Calculated properties

RPBE gives the (010) surface of Bi2Ni2CoS2 [C2/m] (slab: large) an adsorption energy of O by RPBE of 1.077 eV.
RPBE predicts that the (100) surface of PtCuTe4 [P2/m] (remark: relaxed again to a volume 10% larger than its try's) has an adsorption energy of O by RPBE of 1.434 eV, an adsorption energy of OOH by RPBE of 4.22 eV and an adsorption energy of O less that of OOH by RPBE of -2.78 eV.
RPBE gives the (103) surface of KCuSn3 [I4mm] (remark: relaxed again to a volume 8% larger than its try's) an adsorption energy of O by RPBE of 0.25 eV, an adsorption energy of OH by RPBE of -0.53 eV and an adsorption energy of O less that of OH by RPBE of 0.78 eV.
RPBE predicts that AlZr2 [I4/mcm] has an adsorption energy of O by RPBE of -2.895 eV.